- a-InGaZnO (In:Ga:Zn = 1:1:2), Zn atom (neighbours O at 2.00, 2.07, 2.09 and 2.15 Å; H at 1.66 Å; nearest metal Zn at 2.85 Å; 1.66 Å from the defect) at interstitial H (charge -1; as H on metal; nearest metals Zn at 1.7 Å, Zn at 1.7 Å, Ga at 2.5 Å, Zn at 3.0 Å and Ga at 3.2 Å): LAK ΔSCF on r2SCAN geometries (remark: not checked against measurements; a learned potential made the glass; usually not the lowest form at this charge; without the cell's charged background, about 0.2 eV higher per unit of positive charge) E_B(Zn 2p) − ⟨E_B(Zn 2p, defect-free film)⟩ -0.09 eV
- amorphous gallium zinc oxide with an atomic Ga:Zn ratio of 1:5, Zn atom (with a share of the trapped electrons; neighbours O at 1.88 and 2.07 Å; nearest metal Zn at 2.54 Å; 4.51 Å from the defect) at interstitial H (charge -1; as a hydroxyl; nearest metals Zn at 2.4 Å, Zn at 2.4 Å, Zn at 2.6 Å, Zn at 2.6 Å and Zn at 3.3 Å): LAK ΔSCF on r2SCAN geometries (remark: not checked against measurements; a learned potential made the glass; it may ionize in a larger cell; metals trap two of the electrons, and in HSE06 such forms are almost never as stable as charge +1; includes a lasting rearrangement of the glass; without the cell's charged background, about 0.2 eV higher per unit of positive charge) E_B(Zn 2p) − ⟨E_B(Zn 2p, defect-free film)⟩ 0.19 eV
- InGaZnO4 quenched into the amorphous state at 3 K ps⁻¹, Zn atom (neighbours O at 2.02, 2.04, 2.10 and 2.11 Å; H at 1.76 Å; nearest metal Zn at 2.77 Å; 1.76 Å from the defect) at interstitial H (charge -1; as H on metal; nearest metals Zn at 1.8 Å, In at 2.0 Å, Zn at 2.1 Å, Ga at 3.1 Å and Ga at 3.4 Å): r2SCAN ΔSCF (remark: not checked against measurements; a learned potential made the glass; usually not the lowest form at this charge; includes a lasting rearrangement of the glass; without the cell's charged background, about 0.2 eV higher per unit of positive charge) E_B(Zn 2p) − ⟨E_B(Zn 2p, defect-free film)⟩ -0.02 eV
- amorphous indium zinc oxide with an atomic In:Zn ratio of 1:3, Zn atom (with a share of the trapped electrons; neighbours O at 1.98, 2.01 and 2.01 Å; nearest metal Zn at 2.45 Å; 2.57 Å from the defect) at interstitial H (charge -1; as a hydroxyl; nearest metals Zn at 2.3 Å, Zn at 2.5 Å, Zn at 2.6 Å, In at 2.7 Å and Zn at 3.0 Å): r2SCAN ΔSCF (remark: not checked against measurements; a learned potential made the glass; it may ionize in a larger cell; metals trap two of the electrons, and in HSE06 such forms are almost never as stable as charge +1; without the cell's charged background, about 0.2 eV higher per unit of positive charge) E_B(Zn 2p) − ⟨E_B(Zn 2p, defect-free film)⟩ -0.64 eV
- a-InGaZnO (In:Ga:Zn = 3:1:2), Zn atom (neighbours O at 1.94, 1.97 and 2.00 Å; H at 1.63 Å; nearest metal Zn at 2.83 Å; 1.63 Å from the defect) at interstitial H (charge -1; as H on metal; nearest metals Zn at 1.6 Å, In at 2.1 Å, Zn at 2.6 Å, Zn at 2.7 Å and Zn at 3.1 Å): r2SCAN ΔSCF (remark: not checked against measurements; a learned potential made the glass; usually not the lowest form at this charge; without the cell's charged background, about 0.2 eV higher per unit of positive charge) E_B(Zn 2p) − ⟨E_B(Zn 2p, defect-free film)⟩ -0.12 eV
- a-InGaZnO (In:Ga:Zn = 1:3:6), Zn atom (neighbours O at 1.82, 1.91 and 1.94 Å; nearest metal Zn at 2.87 Å; 2.49 Å from the defect) at interstitial H (charge +1; as a hydroxyl; nearest metals Zn at 2.4 Å, Zn at 2.5 Å, Zn at 2.5 Å, Zn at 2.6 Å and Ga at 2.8 Å): HSE06 ΔSCF on r2SCAN geometries (remark: not checked against measurements; a learned potential made the glass; without the cell's charged background, about 0.2 eV higher per unit of positive charge) E_B(Zn 2p) − ⟨E_B(Zn 2p, defect-free film)⟩ 1.22 eV
- amorphous gallium zinc oxide with an atomic Ga:Zn ratio of 1:2, Zn atom (neighbours O at 1.91, 1.91 and 2.03 Å; H at 1.71 Å; nearest metal Zn at 2.61 Å; 1.71 Å from the defect) at an O vacancy holding two H (charge 0; as two H on metals; the missing O was bonded to 1 Ga and 3 Zn; nearest metals Zn at 1.6 Å, Ga at 1.9 Å, Zn at 1.9 Å, Zn at 3.0 Å and Zn at 3.2 Å): HSE06 ΔSCF on r2SCAN geometries (remark: not checked against measurements; a learned potential made the glass) E_B(Zn 2p) − ⟨E_B(Zn 2p, defect-free film)⟩ -0.45 eV
- amorphous In-Ga-Zn oxide (In:Ga:Zn = 1:3:2), Zn atom (neighbours O at 1.96, 1.97 and 1.98 Å; H at 1.69 Å; nearest metal Ga at 3.27 Å; 1.69 Å from the defect) at interstitial H (charge -1; as H on metal; nearest metals Zn at 1.7 Å, Zn at 2.1 Å, Ga at 2.5 Å, In at 3.2 Å and Zn at 3.4 Å): HSE06 ΔSCF on r2SCAN geometries (remark: not checked against measurements; a learned potential made the glass; usually not the lowest form at this charge; without the cell's charged background, about 0.2 eV higher per unit of positive charge) E_B(Zn 2p) − ⟨E_B(Zn 2p, defect-free film)⟩ -0.43 eV